Computed values

[r²SCAN+U shifted to the HSE06 gap] monoclinic SrZnCo2F8 (P2/m, No. 10): onset of direct absorption at 1 per μm = 5.45 eV, calculated onset above band gap = 0.44 eV, onset of direct absorption at 10 per μm = 7.19 eV, direct absorption at 589 nm = 0.00 per μm, efficiency of an ideal solar cell 0.5 μm thick by direct absorption = 0.0 %
[r²SCAN+rVV10 shifted to the HSE06 gap] tetragonal Fr2HgCl2F2 (I4/mmm, No. 139): onset of direct absorption at 1 per μm = 4.73 eV, calculated onset above band gap = 1.08 eV, onset of direct absorption at 10 per μm = 4.94 eV, direct absorption at 589 nm = 0.00 per μm, efficiency of an ideal solar cell 0.5 μm thick by direct absorption = 0.0 %
[r²SCAN+U+rVV10 shifted to the HSE06 gap] rhombohedral Tl2CaMnCl6 (R-3, No. 148): onset of direct absorption at 1 per μm = 5.28 eV, calculated onset above band gap = 0.13 eV, onset of direct absorption at 10 per μm = 5.57 eV, direct absorption at 589 nm = 0.00 per μm, efficiency of an ideal solar cell 0.5 μm thick by direct absorption = 0.0 %
[r²SCAN+rVV10 shifted to the HSE06 gap] paralaurionite (Pb(OH)Cl): onset of direct absorption at 1 per μm = 3.80 eV, calculated onset above band gap = 0.02 eV, onset of direct absorption at 10 per μm = 4.82 eV, direct absorption at 589 nm = 0.00 per μm, efficiency of an ideal solar cell 0.5 μm thick by direct absorption = 0.3 %
[r²SCAN+rVV10 shifted to the HSE06 gap] monoclinic C5H3BrO2 (P2_1/c, No. 14): onset of direct absorption at 1 per μm = 3.60 eV, calculated onset above band gap = 0.18 eV, onset of direct absorption at 10 per μm = 3.82 eV, direct absorption at 589 nm = 0.00 per μm, efficiency of an ideal solar cell 0.5 μm thick by direct absorption = 0.8 %
[r²SCAN shifted to the HSE06 gap] LaAsO4 (I41/amd): onset of direct absorption at 1 per μm = 6.43 eV, calculated onset above band gap = 0.33 eV, onset of direct absorption at 10 per μm = 7.17 eV, direct absorption at 589 nm = 0.00 per μm, efficiency of an ideal solar cell 0.5 μm thick by direct absorption = 0.0 %
[r²SCAN shifted to the HSE06 gap] monoclinic AgHgVO4 (C2, No. 5): onset of direct absorption at 1 per μm = 3.23 eV, calculated onset above band gap = 0.44 eV, onset of direct absorption at 10 per μm = 4.19 eV, direct absorption at 589 nm = 0.00 per μm, efficiency of an ideal solar cell 0.5 μm thick by direct absorption = 2.2 %
[r²SCAN shifted to the HSE06 gap] tetragonal Ag2TiSiO5 (P4/nmm, No. 129): onset of direct absorption at 1 per μm = 3.97 eV, calculated onset above band gap = 0.93 eV, onset of direct absorption at 10 per μm = 4.67 eV, direct absorption at 589 nm = 0.00 per μm, efficiency of an ideal solar cell 0.5 μm thick by direct absorption = 0.0 %
[r²SCAN shifted to the HSE06 gap] tetragonal SrHfO3 (P4mm, No. 99): onset of direct absorption at 1 per μm = 5.70 eV, calculated onset above band gap = 0.34 eV, onset of direct absorption at 10 per μm = 6.34 eV, direct absorption at 589 nm = 0.00 per μm, efficiency of an ideal solar cell 0.5 μm thick by direct absorption = 0.0 %
[r²SCAN shifted to the HSE06 gap] NaCdZn2F7 (Imma): onset of direct absorption at 1 per μm = 6.57 eV, calculated onset above band gap = 1.47 eV, onset of direct absorption at 10 per μm = 7.28 eV, direct absorption at 589 nm = 0.00 per μm, efficiency of an ideal solar cell 0.5 μm thick by direct absorption = 0.0 %
[r²SCAN+rVV10 shifted to the HSE06 gap] tetragonal C24H20N4 (I-42m, No. 121): onset of direct absorption at 1 per μm = 3.96 eV, calculated onset above band gap = 0.06 eV, onset of direct absorption at 10 per μm = 4.45 eV, direct absorption at 589 nm = 0.00 per μm, efficiency of an ideal solar cell 0.5 μm thick by direct absorption = 0.0 %
[r²SCAN+rVV10 shifted to the HSE06 gap] monoclinic (H3O)2C2O2N8 (C2/m, No. 12): onset of direct absorption at 1 per μm = 4.24 eV, calculated onset above band gap = 0.00 eV, onset of direct absorption at 10 per μm = 4.35 eV, direct absorption at 589 nm = 0.00 per μm, efficiency of an ideal solar cell 0.5 μm thick by direct absorption = 0.0 %
[r²SCAN+U shifted to the HSE06 gap] trigonal SrZnCoF6 (P-31c, No. 163): onset of direct absorption at 1 per μm = 6.73 eV, calculated onset above band gap = 1.68 eV, onset of direct absorption at 10 per μm = 8.03 eV, direct absorption at 589 nm = 0.00 per μm, efficiency of an ideal solar cell 0.5 μm thick by direct absorption = 0.0 %
[r²SCAN shifted to the HSE06 gap with spin–orbit coupling] hexagonal Bi(BF4)3 (P6_3/m, No. 176): onset of direct absorption at 1 per μm = 6.54 eV, calculated onset above band gap = 0.21 eV, onset of direct absorption at 10 per μm = 6.54 eV, direct absorption at 589 nm = 0.00 per μm, efficiency of an ideal solar cell 0.5 μm thick by direct absorption = 0.0 %
[r²SCAN shifted to the HSE06 gap] KRhP4O12 (C2/m): onset of direct absorption at 1 per μm = 4.11 eV, calculated onset above band gap = 0.06 eV, onset of direct absorption at 10 per μm = 6.13 eV, direct absorption at 589 nm = 0.00 per μm, efficiency of an ideal solar cell 0.5 μm thick by direct absorption = 0.0 %
[r²SCAN shifted to the HSE06 gap] tetragonal CdAlRhS4 (P4_122, No. 91): onset of direct absorption at 1 per μm = 2.98 eV, calculated onset above band gap = 0.34 eV, onset of direct absorption at 10 per μm = 3.15 eV, direct absorption at 589 nm = 0.00 per μm, efficiency of an ideal solar cell 0.5 μm thick by direct absorption = 4.2 %